Simulation summary

Crystal & Symmetry & Case & Functional & Result \\
\hline
θ-aluminum(III) oxide & C2/m & defect pair of a H interstitial and an Al-site vacancy (H_i–V_Al), charge state +1, total spin 3/2, Al site with CN = 4 (avg. Al–O 1.77 Å), point group ≈ Cs & DD-PBE0 on HSE06 geometries & net spin on all the Al atoms -0.07 electrons; net spin on all the H atoms 0.00 electrons; net spin on all the O atoms 3.07 electrons \\
wurtzite AlN & P63mc & O on N's site next to Si on Al's site, charge -1, spin 1/2, about Cs symmetry & r2SCAN on HSE06 geometries & net spin on all the Al atoms 0.41 electrons; net spin on all the N atoms 0.31 electrons; net spin on all the O atoms 0.02 electrons; net spin on all the Si atoms 0.26 electrons \\